DFT results

## gaseous FeI2(CO)3⁺, doublet, rearranged, cation of: tricarbonyldiiodoiron
r²SCAN-D4//ωB97X-D3(BJ) results
remark: a ground state's spin is unsure; lacks the spin-orbit correction
electronic energy of the sextet relative to the doublet: 0.69 eV

## gaseous MnBr(CO)5⁺, doublet, cation of: bromopentacarbonylmanganese
B2GP-PLYP-D3(BJ)//ωB97X-D3(BJ) results
remark: a ground state's spin is unsure
electronic energy of the sextet relative to the doublet: 0.21 eV